Simulation summary

Task: estimate the r2SCAN+D3(BJ) result for a Se-for-S substitution (site 4 of 7) in ZrHf₃S₇Te (space group P3m1) (substituted fraction x = 1/28).
Answer: substitution energy 0.50 eV

Q: What does r2SCAN meta-GGA give for a Ge-for-Ga substitution in Ga₂Fe₃ (space group R3̄m) (substituted fraction x = 1/14) (remark: doubtful: the reference from which the result counts may be unsound)?
A: The substitution energy is 0.32 eV.

Task: estimate the GGA-PBEsol result for W substituting for Hf in HfZrNbN3 (space group P-6m2) (1 in 8).
Answer: substitution energy 3.15 eV

Q: What does SG4 give for a Zr-for-Ti substitution (next to 6 V) in V₇Ti₅ (space group P3̄m1) (substituted fraction x = 1/15) (remark: doubtful: it includes the strain energy of another functional's geometry)?
A: The substitution energy is 0.15 eV.

Task: estimate the r2SCAN+rVV10 result for a Bi-for-Se substitution in SnCdAg₂Se₄ (space group I4̄2m) (substituted fraction x = 1/20) (remark: doubtful: it includes the strain energy of another functional's geometry).
Answer: substitution energy 1.59 eV

Task: estimate the r2SCAN+SOC result for a Pt-for-Pd substitution in Zn₂Pd₂Ca (space group P4/mbm) (substituted fraction x = 1/12) (remark: doubtful: it includes the strain energy of another functional's geometry).
Answer: substitution energy -0.42 eV

Q: What does r2SCAN meta-GGA give for a Cd-for-Ni substitution in 2H-NiBaO₃ (substituted fraction x = 1/6)?
A: The substitution energy is 3.52 eV.

Q: What does HSE06 hybrid DFT give for N substituting for P (site 1 of 8) in Ga3Al3B2P8 (space group R3m) (1 in 24) (remark: doubtful: it includes the strain energy of another functional's geometry)?
A: The substitution energy is 0.21 eV.

Task: estimate the r2SCAN meta-GGA result for an Al-for-Si substitution (next to 1 Ge and 3 Si) in Si₂GeSn (space group P2/m) (substituted fraction x = 1/16).
Answer: substitution energy -0.39 eV

Q: What does r2SCAN meta-GGA give for S substituting for Se in ScSe (space group P-6m2) (1 in 18)?
A: The substitution energy is -0.43 eV.

Q: What does MS-PBEl give for a Hg-for-In substitution (site 1 of 2) in Al₂GaIn₃Sb₆ (space group P2) (substituted fraction x = 1/6) (remark: doubtful: it includes the strain energy of another functional's geometry)?
A: The substitution energy is 0.59 eV.

Task: estimate the r2SCAN+D3(BJ)-ATM result for a Ta-for-Ti substitution in TiHfSr₂O₆ (space group C2/m) (substituted fraction x = 1/4).
Answer: substitution energy 1.26 eV